Relaxed structures from a DFT study of Ni on Pt's site beside a vacancy of Se in free-standing monolayer 1T-PtSe2

They can include metastable forms and reference structures, such as a clean host or a free molecule. Learned potentials proposed many of the starting structures, and made any amorphous part.

A slab (NiPt24Se49, charge -1, net moment 1 μB), relaxed in HSE06:
74
Lattice="18.4601 0 0 -9.23 15.9869 0 0 0 19" pbc="T T F"
Se 9.235 13.746 8.13
Se 5.513 1.07 8.245
Se 12.948 1.072 8.243
Se 0.001 4.235 8.247
Se 3.764 4.3 8.188
Se 14.677 4.313 8.172
Se -1.852 7.458 8.222
Se 1.851 7.456 8.225
Se 12.906 7.464 8.245
Se 7.38 10.649 8.245
Se 11.078 10.646 8.243
Se -3.705 10.655 8.233
Se 0.001 10.66 8.221
Se 3.705 10.656 8.235
Se -5.55 13.856 8.225
Se -1.852 13.863 8.226
Se 1.855 13.863 8.226
Se 5.554 13.86 8.226
Se 1.742 1.039 8.3
Se 16.729 1.041 8.308
Se 9.23 1.074 8.252
Se 7.389 4.256 8.266
Se 11.064 4.257 8.263
Se 9.227 7.449 8.257
Se 5.548 7.463 8.25
Pt 7.37 0.002 9.538
Pt 11.092 0.003 9.537
Pt 14.81 0.003 9.532
Pt -1.808 3.188 9.515
Pt 1.811 3.185 9.514
Pt 5.514 3.195 9.55
Pt 12.942 3.199 9.545
Pt -0.002 6.387 9.516
Pt 3.688 6.385 9.532
Pt 14.766 6.39 9.526
Pt -1.846 9.592 9.523
Pt 1.847 9.592 9.525
Pt 9.229 9.589 9.547
Pt -3.7 12.794 9.527
Pt 0.002 12.794 9.522
Pt 3.703 12.796 9.527
Pt 7.405 12.797 9.516
Pt 11.062 12.792 9.517
Ni 9.24 15.872 9.451
Pt -5.577 15.985 9.532
Pt 9.229 3.189 9.574
Pt 7.38 6.389 9.563
Pt 11.076 6.39 9.56
Pt -5.54 9.595 9.551
Pt 5.539 9.596 9.554
Se 3.634 2.127 10.828
Se 14.825 2.136 10.824
Se -1.837 5.298 10.801
Se 1.829 5.297 10.808
Se 12.935 5.328 10.849
Se -3.677 8.521 10.84
Se 0 8.529 10.823
Se 3.677 8.52 10.842
Se -5.538 11.74 10.845
Se -1.845 11.727 10.823
Se 1.848 11.728 10.824
Se 5.542 11.743 10.844
Se 9.231 11.731 10.828
Se -7.464 14.945 10.783
Se -3.708 14.919 10.831
Se 0.002 14.922 10.828
Se 3.711 14.922 10.83
Se 7.471 14.954 10.779
Se 7.362 2.119 10.859
Se 11.098 2.121 10.857
Se 5.522 5.325 10.854
Se 9.229 5.325 10.87
Se 7.382 8.528 10.857
Se 11.077 8.528 10.855

A slab (NiPt24Se49, charge -2, net moment 2 μB), relaxed in r2SCAN+rVV10:
74
Lattice="18.4222 0 0 -9.2111 15.9541 0 0 0 19" pbc="T T F"
Se 3.759 4.297 8.127
Se 14.676 4.283 8.137
Se 9.206 13.752 8.135
Se 1.798 1.07 8.198
Se 5.501 1.071 8.188
Se 9.211 1.08 8.193
Se 12.918 1.069 8.191
Se 16.635 1.063 8.215
Se -0.003 4.228 8.18
Se 7.379 4.249 8.218
Se 11.042 4.249 8.219
Se -1.851 7.44 8.17
Se 1.85 7.442 8.168
Se 5.542 7.44 8.196
Se 9.212 7.434 8.223
Se 12.879 7.443 8.2
Se -3.701 10.633 8.186
Se -0.002 10.638 8.169
Se 3.699 10.633 8.187
Se 7.372 10.621 8.202
Se 11.05 10.622 8.204
Se -5.549 13.831 8.191
Se -1.851 13.836 8.181
Se 1.848 13.836 8.182
Se 5.544 13.83 8.191
Ni 9.209 15.851 9.399
Pt 3.64 0.004 9.503
Pt 7.358 0.002 9.509
Pt 11.062 0.001 9.511
Pt 14.78 0.002 9.505
Pt -1.811 3.186 9.459
Pt 1.801 3.189 9.465
Pt 5.493 3.188 9.518
Pt 9.211 3.182 9.548
Pt 12.926 3.186 9.522
Pt -3.675 6.365 9.505
Pt 0 6.373 9.48
Pt 3.678 6.371 9.503
Pt 7.365 6.373 9.542
Pt 11.058 6.373 9.544
Pt -5.528 9.573 9.53
Pt -1.845 9.571 9.495
Pt 1.842 9.571 9.495
Pt 5.526 9.571 9.528
Pt 9.211 9.571 9.536
Pt -3.697 12.769 9.504
Pt -0.002 12.766 9.497
Pt 3.693 12.768 9.505
Pt 7.382 12.768 9.508
Pt 11.034 12.773 9.509
Se 3.608 2.13 10.808
Se 7.344 2.113 10.848
Se 14.811 2.125 10.814
Se -1.814 5.284 10.804
Se 1.819 5.288 10.801
Se 5.504 5.313 10.847
Se 12.918 5.311 10.849
Se -3.667 8.5 10.836
Se -0.001 8.51 10.815
Se 3.664 8.502 10.838
Se -5.524 11.71 10.845
Se -1.844 11.699 10.819
Se 1.84 11.699 10.82
Se 5.522 11.711 10.846
Se 9.209 11.71 10.84
Se -7.401 14.912 10.82
Se -3.699 14.89 10.831
Se -0.002 14.884 10.832
Se 3.698 14.888 10.832
Se 7.394 14.9 10.821
Se 11.075 2.112 10.851
Se 9.21 5.311 10.873
Se 7.36 8.509 10.858
Se 11.06 8.509 10.861

A slab (NiPt24Se49, charge -2), relaxed in r2SCAN+rVV10:
74
Lattice="18.4222 0 0 -9.2111 15.9541 0 0 0 19" pbc="T T F"
Se 4.011 4.45 8.024
Se 1.844 7.435 8.245
Se 9.174 13.748 8.193
Se 5.483 1.074 8.266
Se 9.204 1.076 8.301
Se 12.91 1.061 8.306
Se -0.017 4.208 8.274
Se 7.389 4.247 8.302
Se 11.06 4.239 8.334
Se 14.715 4.237 8.287
Se -1.861 7.429 8.265
Se 9.226 7.432 8.316
Se 12.886 7.437 8.313
Se 5.549 7.45 8.278
Se -3.712 10.628 8.273
Se -0.017 10.632 8.25
Se 3.698 10.626 8.28
Se 7.366 10.62 8.293
Se 11.053 10.615 8.296
Se -5.569 13.836 8.261
Se -1.87 13.832 8.256
Se 1.835 13.83 8.265
Se 5.527 13.826 8.279
Se 1.657 1.033 8.369
Se 16.683 1.011 8.356
Ni 9.165 15.865 9.535
Pt 3.609 0.018 9.575
Pt 7.332 0.004 9.588
Pt 1.679 3.118 9.636
Pt -1.816 3.154 9.568
Pt 5.499 3.203 9.572
Pt 12.924 3.171 9.646
Pt 14.755 6.344 9.616
Pt 0.006 6.358 9.561
Pt 3.692 6.377 9.557
Pt 7.367 6.373 9.621
Pt -1.853 9.564 9.582
Pt 1.832 9.564 9.574
Pt 5.522 9.57 9.624
Pt 9.208 9.57 9.626
Pt 12.89 9.572 9.629
Pt -3.717 12.772 9.58
Pt -0.018 12.763 9.576
Pt 3.68 12.761 9.593
Pt 7.37 12.771 9.595
Pt 11.006 12.796 9.581
Pt 1.842 15.948 9.609
Pt 5.561 15.941 9.611
Pt 9.21 3.178 9.652
Pt 11.061 6.368 9.651
Se 3.589 2.164 10.849
Se 1.841 5.251 10.835
Se -7.499 14.961 10.85
Se 7.321 2.107 10.943
Se 14.809 2.097 10.946
Se -1.794 5.271 10.912
Se 5.501 5.313 10.906
Se -3.671 8.494 10.93
Se -0.004 8.501 10.894
Se 3.644 8.493 10.93
Se 7.357 8.507 10.944
Se -5.55 11.725 10.921
Se -1.862 11.701 10.897
Se 1.824 11.695 10.9
Se 9.198 11.714 10.923
Se -3.728 14.9 10.896
Se -0.023 14.885 10.906
Se 3.684 14.876 10.928
Se 7.454 14.924 10.879
Se 11.084 2.091 10.976
Se 9.204 5.307 10.965
Se 12.918 5.3 10.967
Se 11.052 8.509 10.96
Se 5.516 11.737 10.951

A slab (NiPt24Se49, charge -2, net moment 4 μB), relaxed in r2SCAN+rVV10:
74
Lattice="18.4222 0 0 -9.2111 15.9541 0 0 0 19" pbc="T T F"
Se 3.801 4.314 8.127
Se 14.62 4.314 8.127
Se 9.211 13.746 8.146
Se 1.81 1.067 8.241
Se 5.514 1.068 8.202
Se 9.211 1.079 8.203
Se 12.908 1.068 8.202
Se 16.613 1.067 8.241
Se 0 4.206 8.229
Se 7.379 4.255 8.217
Se 11.043 4.255 8.217
Se -1.848 7.432 8.191
Se 1.849 7.433 8.191
Se 5.543 7.445 8.205
Se 9.211 7.44 8.221
Se 12.879 7.445 8.205
Se -3.697 10.629 8.201
Se 0 10.631 8.186
Se 3.697 10.629 8.202
Se 7.369 10.623 8.212
Se 11.054 10.624 8.212
Se -5.541 13.828 8.207
Se -1.846 13.831 8.197
Se 1.847 13.831 8.197
Se 5.541 13.828 8.206
Ni 9.212 15.835 9.418
Pt 14.765 -0.002 9.525
Pt -1.835 3.179 9.503
Pt 1.835 3.178 9.504
Pt 5.517 3.191 9.525
Pt 12.905 3.191 9.525
Pt 0 6.363 9.508
Pt 3.689 6.373 9.516
Pt 7.369 6.379 9.543
Pt 11.054 6.379 9.543
Pt 14.734 6.373 9.516
Pt -5.526 9.573 9.541
Pt -1.842 9.565 9.512
Pt 1.842 9.566 9.513
Pt 5.526 9.573 9.541
Pt 9.211 9.573 9.541
Pt -3.692 12.764 9.52
Pt 0 12.761 9.513
Pt 3.692 12.765 9.52
Pt 7.382 12.768 9.52
Pt 11.041 12.768 9.52
Pt -5.554 15.952 9.525
Pt -1.846 15.952 9.524
Pt 1.846 15.952 9.524
Pt 9.211 3.184 9.55
Se 3.644 2.13 10.824
Se 14.779 2.13 10.824
Se -1.834 5.282 10.817
Se 1.834 5.282 10.817
Se 0 8.506 10.835
Se -1.841 11.694 10.836
Se 1.841 11.694 10.836
Se 9.211 11.708 10.849
Se -7.383 14.896 10.837
Se 0 14.878 10.849
Se 3.689 14.882 10.85
Se 7.384 14.896 10.837
Se 7.35 2.112 10.86
Se 11.072 2.112 10.86
Se 5.519 5.316 10.858
Se 9.211 5.313 10.873
Se 12.903 5.316 10.858
Se -3.666 8.5 10.854
Se 3.667 8.5 10.854
Se 7.365 8.51 10.867
Se 11.058 8.51 10.867
Se -5.523 11.713 10.862
Se 5.523 11.713 10.862
Se -3.689 14.882 10.85

A slab (NiPt24Se49, charge -2, net moment 2 μB), relaxed in r2SCAN+rVV10:
74
Lattice="18.4222 0 0 -9.2111 15.9541 0 0 0 19" pbc="T T F"
Se 3.829 4.327 8.103
Se 14.592 4.326 8.103
Se 9.21 13.739 8.125
Se 5.499 1.067 8.215
Se 9.21 1.075 8.23
Se 12.922 1.067 8.215
Se -0.001 4.205 8.215
Se 7.383 4.248 8.245
Se 11.038 4.248 8.245
Se -1.852 7.433 8.191
Se 1.85 7.434 8.192
Se 9.21 7.435 8.25
Se 5.545 7.453 8.229
Se 12.876 7.452 8.229
Se -3.704 10.628 8.21
Se -0.001 10.631 8.187
Se 3.703 10.629 8.211
Se 7.368 10.621 8.23
Se 11.053 10.621 8.23
Se -5.549 13.826 8.202
Se -1.852 13.83 8.193
Se 1.851 13.83 8.193
Se 5.547 13.826 8.202
Se 1.707 1.028 8.282
Se 16.714 1.028 8.282
Pt 3.633 0.002 9.521
Pt 7.352 -0.001 9.529
Pt 11.069 -0.001 9.529
Pt 14.788 0.002 9.522
Pt -1.784 3.153 9.512
Pt 1.783 3.153 9.511
Pt 5.501 3.185 9.542
Pt 12.92 3.185 9.542
Pt -0.001 6.359 9.5
Pt 3.678 6.363 9.522
Pt 14.743 6.362 9.522
Pt -1.844 9.564 9.514
Pt 1.842 9.565 9.515
Pt -3.697 12.767 9.521
Pt -0.001 12.763 9.511
Pt 3.696 12.767 9.521
Pt 7.39 12.778 9.523
Pt 11.031 12.778 9.523
Ni 9.211 15.867 9.456
Pt 9.21 3.18 9.58
Pt 7.364 6.372 9.569
Pt 11.057 6.372 9.569
Pt -5.53 9.576 9.56
Pt 5.528 9.576 9.561
Pt 9.21 9.571 9.561
Se 3.611 2.128 10.828
Se 14.809 2.128 10.828
Se -1.827 5.266 10.804
Se 1.825 5.266 10.805
Se -0.001 8.504 10.833
Se -1.843 11.7 10.834
Se 1.841 11.7 10.835
Se -7.473 14.945 10.793
Se -3.704 14.889 10.844
Se -0.001 14.885 10.839
Se 3.703 14.89 10.844
Se 7.472 14.945 10.793
Se 7.337 2.101 10.887
Se 11.084 2.101 10.887
Se 5.503 5.306 10.867
Se 9.21 5.307 10.897
Se 12.917 5.306 10.866
Se -3.663 8.497 10.862
Se 3.661 8.498 10.863
Se 7.363 8.509 10.888
Se 11.058 8.509 10.888
Se -5.529 11.728 10.872
Se 5.528 11.729 10.873
Se 9.21 11.714 10.86

A slab (NiPt24Se49, charge -2, net moment 2 μB), relaxed in HSE06:
74
Lattice="18.4601 0 0 -9.23 15.9869 0 0 0 19" pbc="T T F"
Se 3.875 4.365 8.11
Se 14.596 4.358 8.119
Se 5.514 1.075 8.246
Se 12.945 1.075 8.247
Se -1.857 7.456 8.222
Se 1.858 7.456 8.222
Se -3.712 10.654 8.244
Se 0 10.658 8.217
Se 3.713 10.654 8.244
Se 9.23 13.744 8.153
Se -5.556 13.853 8.236
Se -1.855 13.862 8.223
Se 1.855 13.862 8.224
Se 5.557 13.853 8.237
Se 1.727 1.037 8.311
Se 16.73 1.038 8.307
Se 9.23 1.084 8.26
Se 0 4.219 8.25
Se 7.407 4.264 8.279
Se 11.054 4.265 8.279
Se 5.562 7.477 8.263
Se 9.23 7.458 8.283
Se 12.898 7.477 8.263
Se 7.385 10.648 8.269
Se 11.076 10.648 8.269
Pt 3.649 0.006 9.533
Pt 7.369 0.004 9.538
Pt 11.091 0.003 9.539
Pt 14.811 0.006 9.534
Pt -1.793 3.17 9.519
Pt 1.788 3.166 9.523
Pt 5.521 3.2 9.548
Pt 12.939 3.199 9.55
Pt 0 6.377 9.507
Pt 3.694 6.388 9.528
Pt 14.767 6.387 9.529
Pt -1.846 9.589 9.524
Pt 1.847 9.589 9.524
Pt -3.701 12.796 9.533
Pt 0 12.794 9.519
Pt 3.701 12.796 9.534
Pt 7.401 12.798 9.54
Pt 11.059 12.798 9.539
Ni 9.229 15.884 9.467
Pt 9.23 3.191 9.594
Pt 7.382 6.392 9.58
Pt 11.078 6.392 9.581
Pt -5.54 9.6 9.575
Pt 5.541 9.6 9.575
Pt 9.23 9.594 9.576
Se 3.633 2.141 10.811
Se 14.826 2.14 10.813
Se -1.836 5.286 10.784
Se 1.837 5.286 10.783
Se 0.001 8.527 10.819
Se -1.842 11.729 10.824
Se 1.843 11.729 10.824
Se -3.706 14.924 10.833
Se 0 14.919 10.826
Se 3.706 14.923 10.834
Se -7.462 14.962 10.796
Se 7.462 14.961 10.796
Se 7.359 2.107 10.878
Se 11.102 2.107 10.878
Se 5.518 5.323 10.852
Se 9.23 5.323 10.89
Se 12.942 5.323 10.854
Se -3.668 8.523 10.854
Se 3.668 8.524 10.854
Se 7.379 8.531 10.881
Se 11.081 8.531 10.882
Se 9.23 11.739 10.856
Se -5.532 11.753 10.867
Se 5.533 11.754 10.869

A slab (NiPt24Se49, charge -2, net moment 2 μB), relaxed in HSE06:
74
Lattice="18.4601 0 0 -9.23 15.9869 0 0 0 19" pbc="T T F"
Se 3.797 4.324 8.141
Se 9.227 13.741 8.146
Se 1.843 1.088 8.204
Se 5.531 1.079 8.211
Se 9.231 1.087 8.22
Se 12.931 1.078 8.213
Se 16.625 1.084 8.216
Se -0.001 4.236 8.21
Se 7.402 4.267 8.243
Se 11.061 4.267 8.244
Se 14.675 4.316 8.15
Se -1.857 7.457 8.195
Se 1.858 7.458 8.193
Se 5.559 7.462 8.224
Se 9.232 7.454 8.248
Se 12.902 7.463 8.228
Se 7.387 10.638 8.229
Se 11.075 10.64 8.231
Se -3.709 10.655 8.212
Se 0 10.66 8.191
Se 3.709 10.654 8.212
Se -5.556 13.857 8.22
Se -1.853 13.866 8.204
Se 1.852 13.866 8.205
Se 5.554 13.856 8.22
Ni 9.227 15.875 9.395
Pt 3.664 0.006 9.507
Pt 7.377 0.004 9.513
Pt 11.083 0.003 9.514
Pt 14.797 0.003 9.509
Pt -1.836 3.201 9.459
Pt 1.833 3.204 9.46
Pt 5.523 3.202 9.518
Pt 12.938 3.2 9.521
Pt 0.001 6.386 9.482
Pt 3.695 6.393 9.505
Pt 7.384 6.393 9.547
Pt 11.078 6.393 9.549
Pt 14.769 6.39 9.509
Pt -5.537 9.595 9.537
Pt -1.846 9.592 9.498
Pt 1.846 9.592 9.497
Pt 5.537 9.593 9.535
Pt 9.231 9.593 9.543
Pt -3.7 12.796 9.509
Pt 0 12.793 9.498
Pt 3.699 12.794 9.509
Pt 7.391 12.788 9.516
Pt 11.066 12.792 9.516
Pt 9.231 3.193 9.554
Se 3.639 2.14 10.783
Se 7.365 2.118 10.834
Se 11.096 2.117 10.835
Se 14.821 2.136 10.788
Se -1.827 5.304 10.781
Se 1.831 5.305 10.776
Se 5.522 5.33 10.831
Se 12.94 5.329 10.834
Se -3.67 8.524 10.823
Se 0 8.53 10.795
Se 3.669 8.524 10.822
Se 7.376 8.531 10.846
Se 11.084 8.531 10.848
Se -5.527 11.735 10.832
Se -1.842 11.724 10.8
Se 1.841 11.724 10.8
Se 5.527 11.733 10.832
Se 9.229 11.734 10.823
Se -7.372 14.919 10.822
Se -3.694 14.919 10.815
Se 0 14.914 10.812
Se 3.695 14.917 10.815
Se 7.368 14.91 10.826
Se 9.23 5.327 10.859

A slab (NiPt24Se49, charge -2, net moment 4 μB), relaxed in HSE06:
74
Lattice="18.4601 0 0 -9.23 15.9869 0 0 0 19" pbc="T T F"
Se 3.828 4.338 8.141
Se 14.634 4.337 8.142
Se 1.847 1.084 8.238
Se 5.536 1.077 8.222
Se 9.23 1.086 8.227
Se 12.924 1.076 8.222
Se 16.613 1.085 8.237
Se 0 4.221 8.244
Se 7.402 4.271 8.242
Se 11.059 4.272 8.242
Se -1.855 7.451 8.211
Se 1.856 7.452 8.211
Se 5.559 7.467 8.231
Se 9.23 7.459 8.247
Se 12.901 7.467 8.232
Se 7.384 10.641 8.238
Se 11.076 10.642 8.238
Se -3.707 10.652 8.224
Se 0 10.655 8.204
Se 3.707 10.653 8.224
Se 9.23 13.737 8.154
Se -5.551 13.856 8.232
Se -1.851 13.863 8.216
Se 1.851 13.863 8.216
Se 5.551 13.856 8.233
Ni 9.229 15.866 9.415
Pt 3.674 0.001 9.524
Pt 7.381 0.001 9.524
Pt 11.079 0.001 9.524
Pt 14.786 0.001 9.524
Pt 1.856 3.197 9.488
Pt 5.539 3.204 9.523
Pt 12.921 3.204 9.524
Pt 16.604 3.197 9.488
Pt 0 6.379 9.504
Pt 3.702 6.394 9.516
Pt 7.387 6.397 9.549
Pt 11.074 6.397 9.549
Pt 14.759 6.394 9.516
Pt -5.537 9.595 9.546
Pt -1.845 9.588 9.511
Pt 1.846 9.588 9.511
Pt 5.537 9.595 9.546
Pt 9.23 9.595 9.548
Pt -3.697 12.792 9.521
Pt 0 12.789 9.51
Pt 3.697 12.792 9.522
Pt 7.391 12.788 9.526
Pt 11.07 12.788 9.526
Pt 9.23 3.195 9.555
Se 3.662 2.141 10.794
Se 7.369 2.117 10.842
Se 11.091 2.117 10.842
Se 14.798 2.141 10.794
Se -1.841 5.302 10.79
Se 1.842 5.303 10.79
Se 5.532 5.332 10.839
Se 12.928 5.332 10.84
Se -3.671 8.523 10.835
Se 0 8.528 10.81
Se 3.671 8.523 10.835
Se -5.526 11.735 10.845
Se -1.841 11.72 10.813
Se 1.841 11.72 10.814
Se 5.527 11.735 10.845
Se 9.23 11.734 10.832
Se -7.365 14.911 10.834
Se -3.686 14.913 10.83
Se 0 14.91 10.824
Se 3.686 14.913 10.83
Se 7.364 14.91 10.836
Se 9.23 5.328 10.859
Se 7.379 8.532 10.852
Se 11.081 8.532 10.853

A slab (NiPt24Se49, charge -2), relaxed in HSE06:
74
Lattice="18.4601 0 0 -9.23 15.9869 0 0 0 19" pbc="T T F"
Se 9.23 13.678 8.111
Se 5.521 1.079 8.243
Se 12.939 1.079 8.243
Se 3.79 4.319 8.179
Se 14.67 4.319 8.179
Se -1.856 7.456 8.23
Se 1.856 7.456 8.229
Se -3.711 10.652 8.237
Se 0 10.66 8.215
Se 3.711 10.652 8.236
Se -5.56 13.859 8.235
Se -1.855 13.867 8.223
Se 1.855 13.867 8.222
Se 5.56 13.859 8.235
Se 1.77 1.073 8.288
Se 9.23 1.084 8.252
Se 16.69 1.072 8.288
Se 0.001 4.239 8.251
Se 7.399 4.262 8.276
Se 11.061 4.262 8.276
Se 9.23 7.446 8.275
Se 5.557 7.461 8.258
Se 12.903 7.461 8.258
Se 7.381 10.631 8.251
Se 11.079 10.631 8.251
Pt 3.646 0.004 9.532
Pt 7.371 0.003 9.538
Pt 11.089 0.003 9.537
Pt 14.814 0.004 9.531
Pt -1.831 3.201 9.504
Pt 1.831 3.202 9.505
Pt 0 6.389 9.522
Pt 3.692 6.391 9.541
Pt 14.768 6.391 9.542
Pt -1.847 9.594 9.525
Pt 1.847 9.594 9.525
Pt -3.704 12.796 9.527
Pt 0 12.795 9.516
Pt 3.704 12.796 9.526
Pt 7.399 12.788 9.526
Pt 11.061 12.789 9.525
Ni 9.23 15.908 9.461
Pt 5.52 3.199 9.553
Pt 9.23 3.19 9.586
Pt 12.94 3.199 9.553
Pt 7.383 6.39 9.579
Pt 11.077 6.39 9.579
Pt -5.537 9.592 9.564
Pt 5.537 9.592 9.564
Pt 9.23 9.589 9.562
Se 3.637 2.133 10.82
Se 14.824 2.133 10.819
Se -1.83 5.308 10.819
Se 1.831 5.309 10.819
Se 0 8.538 10.827
Se -1.843 11.73 10.82
Se 1.844 11.73 10.819
Se 9.23 11.733 10.833
Se -7.437 14.93 10.798
Se -3.704 14.918 10.832
Se 0 14.917 10.829
Se 3.703 14.918 10.832
Se 7.437 14.93 10.799
Se 7.362 2.114 10.866
Se 11.098 2.114 10.865
Se 5.521 5.327 10.865
Se 9.23 5.324 10.889
Se 12.939 5.327 10.865
Se -3.666 8.526 10.855
Se 3.666 8.525 10.855
Se 7.379 8.531 10.872
Se 11.082 8.531 10.872
Se -5.53 11.738 10.854
Se 5.529 11.738 10.854

A slab (NiPt24Se49, charge +2), relaxed in rev-vdW-DF2:
74
Lattice="18.5935 0 0 -9.2967 16.1024 0 0 0 19" pbc="T T F"
Se 5.55 1.065 8.187
Se 9.296 1.063 8.198
Se 13.043 1.064 8.185
Se 0.002 4.3 8.155
Se 3.695 4.288 8.211
Se 7.424 4.279 8.183
Se 11.168 4.279 8.181
Se 14.899 4.288 8.209
Se -1.853 7.523 8.169
Se 1.854 7.523 8.17
Se 5.572 7.513 8.172
Se 9.296 7.501 8.159
Se 13.021 7.513 8.17
Se -3.715 10.742 8.189
Se 0 10.744 8.2
Se 3.715 10.742 8.19
Se 7.433 10.735 8.168
Se 11.16 10.735 8.168
Se -5.58 13.958 8.171
Se -1.863 13.959 8.203
Se 1.863 13.958 8.203
Se 5.58 13.957 8.17
Se 9.297 13.989 8.215
Se 1.747 1.036 8.268
Se 16.846 1.033 8.265
Ni 9.297 16.023 9.425
Pt 7.423 0.004 9.518
Pt 11.17 0.004 9.517
Pt -1.83 3.218 9.45
Pt 1.832 3.219 9.454
Pt 5.551 3.227 9.505
Pt 9.297 3.213 9.513
Pt 13.043 3.227 9.502
Pt 0 6.445 9.492
Pt 3.717 6.434 9.494
Pt 7.433 6.435 9.496
Pt 11.16 6.435 9.495
Pt 14.876 6.434 9.492
Pt -5.577 9.664 9.506
Pt -1.86 9.663 9.513
Pt 1.86 9.663 9.514
Pt 5.577 9.664 9.507
Pt 9.297 9.654 9.485
Pt -3.727 12.886 9.515
Pt 0 12.889 9.525
Pt 3.727 12.886 9.515
Pt 7.456 12.878 9.487
Pt 11.138 12.878 9.488
Pt -5.612 16.097 9.507
Pt 5.612 16.097 9.505
Se -7.558 15.09 10.734
Se 7.558 15.091 10.733
Se 3.644 2.149 10.822
Se 14.951 2.149 10.818
Se 7.412 2.163 10.825
Se 11.182 2.163 10.823
Se -1.838 5.327 10.804
Se 1.838 5.329 10.807
Se 5.577 5.373 10.842
Se 9.297 5.372 10.823
Se 13.017 5.373 10.84
Se -3.723 8.57 10.818
Se 0 8.582 10.838
Se 3.723 8.571 10.82
Se 7.446 8.581 10.817
Se 11.148 8.581 10.816
Se -5.603 11.817 10.823
Se -1.869 11.81 10.844
Se 1.869 11.81 10.845
Se 5.603 11.818 10.824
Se 9.297 11.789 10.832
Se -3.745 15.036 10.84
Se 0 15.047 10.84
Se 3.746 15.037 10.839

A slab (NiPt24Se49, charge +1, net moment 1 μB), relaxed in rev-vdW-DF2:
74
Lattice="18.5935 0 0 -9.2967 16.1024 0 0 0 19" pbc="T T F"
Se 5.548 1.068 8.192
Se 9.297 1.07 8.202
Se 13.046 1.069 8.192
Se 0.001 4.285 8.15
Se 3.694 4.276 8.207
Se 7.426 4.279 8.204
Se 11.168 4.279 8.204
Se 14.9 4.276 8.208
Se -1.857 7.514 8.167
Se 1.857 7.514 8.166
Se 5.575 7.508 8.185
Se 9.297 7.5 8.185
Se 13.018 7.508 8.186
Se -3.721 10.739 8.182
Se 0 10.742 8.187
Se 3.721 10.739 8.181
Se 7.435 10.736 8.173
Se 11.159 10.736 8.174
Se -5.585 13.967 8.168
Se -1.864 13.962 8.193
Se 1.864 13.962 8.193
Se 5.585 13.967 8.167
Se 9.297 13.996 8.171
Se 1.737 1.028 8.25
Se 16.857 1.027 8.25
Ni 9.297 16.04 9.446
Pt 7.422 0.003 9.517
Pt 11.172 0.003 9.517
Pt -1.811 3.199 9.462
Pt 1.812 3.2 9.462
Pt 5.541 3.219 9.517
Pt 9.297 3.212 9.531
Pt 13.052 3.219 9.517
Pt -3.708 6.422 9.499
Pt 0 6.435 9.484
Pt 3.709 6.422 9.498
Pt 7.431 6.434 9.517
Pt 11.162 6.434 9.517
Pt -5.579 9.666 9.51
Pt -1.861 9.661 9.503
Pt 1.861 9.661 9.502
Pt 5.579 9.666 9.509
Pt 9.297 9.66 9.499
Pt -3.73 12.888 9.505
Pt 0 12.887 9.514
Pt 3.73 12.888 9.503
Pt 7.463 12.903 9.477
Pt 11.131 12.903 9.478
Pt -5.623 16.101 9.505
Pt 5.623 16.1 9.504
Se 3.633 2.14 10.831
Se 14.962 2.14 10.831
Se 7.409 2.155 10.835
Se 11.184 2.154 10.835
Se -1.827 5.322 10.812
Se 1.828 5.323 10.811
Se 5.566 5.367 10.849
Se 9.297 5.37 10.845
Se 13.028 5.367 10.85
Se -3.718 8.571 10.818
Se 0 8.579 10.824
Se 3.718 8.571 10.816
Se 7.442 8.588 10.83
Se 11.151 8.588 10.83
Se -5.606 11.825 10.816
Se -1.869 11.809 10.83
Se 1.87 11.809 10.829
Se 5.606 11.825 10.815
Se 9.297 11.812 10.819
Se -3.749 15.035 10.832
Se 0 15.04 10.835
Se 3.749 15.035 10.831
Se -7.552 15.09 10.767
Se 7.553 15.09 10.766

A slab (NiPt24Se49), relaxed in rev-vdW-DF2:
74
Lattice="18.5935 0 0 -9.2967 16.1024 0 0 0 19" pbc="T T F"
Se 0 4.278 8.134
Se 9.297 13.999 8.146
Se 1.728 1.03 8.223
Se 16.864 1.03 8.224
Se 5.546 1.073 8.189
Se 9.297 1.078 8.205
Se 13.047 1.074 8.191
Se 3.701 4.274 8.188
Se 7.431 4.281 8.222
Se 11.164 4.281 8.223
Se 14.894 4.274 8.192
Se -1.862 7.51 8.16
Se 1.862 7.51 8.159
Se 5.581 7.509 8.199
Se 9.297 7.5 8.214
Se 13.014 7.509 8.2
Se -3.729 10.737 8.177
Se 0 10.74 8.172
Se 3.729 10.737 8.176
Se 7.438 10.733 8.185
Se 11.156 10.734 8.186
Se -5.593 13.971 8.163
Se -1.867 13.964 8.181
Se 1.866 13.965 8.181
Se 5.593 13.971 8.163
Ni 9.297 16.065 9.44
Pt 3.663 0.004 9.491
Pt 7.419 0.004 9.511
Pt 11.174 0.004 9.512
Pt 14.931 0.004 9.493
Pt -1.785 3.187 9.46
Pt 1.785 3.187 9.457
Pt 5.531 3.213 9.524
Pt 9.297 3.212 9.547
Pt 13.063 3.213 9.526
Pt -3.698 6.412 9.502
Pt 0 6.43 9.469
Pt 3.698 6.412 9.5
Pt 7.429 6.433 9.539
Pt 11.165 6.433 9.54
Pt -5.579 9.667 9.518
Pt -1.861 9.66 9.491
Pt 1.861 9.66 9.49
Pt 5.579 9.667 9.517
Pt 9.297 9.666 9.518
Pt -3.734 12.891 9.494
Pt 0 12.887 9.498
Pt 3.734 12.891 9.494
Pt 7.468 12.921 9.478
Pt 11.126 12.921 9.478
Se 3.618 2.137 10.827
Se 7.406 2.145 10.843
Se 11.187 2.145 10.845
Se 14.976 2.136 10.83
Se -1.814 5.319 10.81
Se 1.815 5.318 10.808
Se -3.71 8.572 10.818
Se 0 8.579 10.807
Se 3.71 8.572 10.816
Se 7.437 8.593 10.847
Se 11.156 8.593 10.848
Se -5.604 11.834 10.815
Se -1.868 11.811 10.815
Se 1.868 11.81 10.814
Se 5.603 11.834 10.815
Se 9.297 11.832 10.819
Se -3.754 15.037 10.819
Se 0 15.035 10.825
Se 3.753 15.036 10.82
Se -7.553 15.103 10.774
Se 7.554 15.102 10.774
Se 5.551 5.359 10.852
Se 9.297 5.366 10.866
Se 13.042 5.36 10.854
